{"compound": "intermetallic Co3InSn2", "space_group": "P6/mmm, no. 191", "method": "Meep, on r2SCAN+rVV10", "image contrast of the mask's dense lines [%]": 92.0, "reticle-induced offset in best focus between two pitches [nm]": 9.8}
{"compound": "DyMnGe", "space_group": "Pnma", "method": "Meep, on r2SCAN", "image contrast of the mask's dense lines [%]": 94.5, "reticle-induced offset in best focus between two pitches [nm]": 7.5}
{"compound": "ZrMnIr", "space_group": "Imma", "method": "Meep, on r2SCAN", "image contrast of the mask's dense lines [%]": 92.1, "reticle-induced offset in best focus between two pitches [nm]": 11.2}
{"compound": "MgZr8", "space_group": "C2/m", "method": "Meep, on r2SCAN", "image contrast of the mask's dense lines [%]": 93.0, "reticle-induced offset in best focus between two pitches [nm]": 15.3}